Computed values

ωB97X-D3(BJ) gives the gas-phase silylation reaction NbF5 + SiH2Cl2 → Nb(SiHCl2)F4 + HF a newly formed Nb–Si bond distance in product 1 of 2.59 Å, a Mayer bond order of the first product's new niobium–silicon bond of 0.93, a Hirshfeld atomic charge of niobium in product 1 of 0.94 e, a d(H–F) of the new bond in the second product of 0.93 Å and a H–F Mayer bond order in the second product (new bond) of 0.97. ωB97X-D3(BJ) predicts that the gas-phase silylation reaction NbCl5 + SiHCl3 → Nb(SiCl3)Cl4 + HCl has a newly formed Nb–Si bond distance in product 1 of 2.57 Å, a Mayer bond order of the first product's new niobium–silicon bond of 0.92, a Hirshfeld atomic charge of niobium in product 1 of 0.61 e, a d(H–Cl) of the new bond in the second product of 1.28 Å and a H–Cl Mayer bond order in the second product (new bond) of 0.99.